Computed values

Within a mean-field microkinetic model on r2SCAN+rVV10//rev-vdW-DF2 (worse than guessing on published processes), thermal ALD of CoSi2 on Si-terminated CoSi2(111) from Co(CO)3(NO), then Si3H8 (doses: 10 Pa for 2 s then 100 Pa for 10 s, with 5 s purges) (remark: this model missed its lab check; the model has no sink for the precursor's carbon, so any that stays limits growth; saturation is unsure, as dense layers rebuild the surface; no growth of CoSi2, with solid Si3N4 favoured; that may be false, as this functional puts deposition too far uphill) is found to have a net number of Co atoms deposited per unit area per cycle at 100 °C of 0.00 atoms/nm², a net number of Si atoms deposited per unit area per cycle at 100 °C of 0.00 atoms/nm², a net number of Co atoms deposited per unit area per cycle at 200 °C of 0.00 atoms/nm², a net number of Si atoms deposited per unit area per cycle at 200 °C of 0.00 atoms/nm², a net number of Co atoms deposited per unit area per cycle at 400 °C of 0.00 atoms/nm² and a net number of Si atoms deposited per unit area per cycle at 400 °C of 0.00 atoms/nm².